compound, symmetry, method, result
CeCo3B2, #191, DFT-r2SCAN, shear modulus of elasticity 125 GPa; modulus of elasticity 311 GPa
HfZr3Pd2, #227, DFT-r2SCAN, enthalpy of formation -0.4 eV per atom
Cd4Se3S, #31, r2SCAN+rVV10, compression modulus 56 GPa
Be3WN4 (110), #121, DFT-r2SCAN, valence band maximum below the vacuum level 6.9 eV